Simulation summary

Crystal & Symmetry & System & Theory & Bulk modulus [GPa] & lab value \\
\hline
6H-ZnS & P63mc & started as P63mc (form 2) & Stillinger-Weber (force field) & 80 & ZnS (cubic ZnS type, F-43m): bulk modulus = 76 GPa (mean cation polyhedral modulus, equals crystal's by symmetry) \\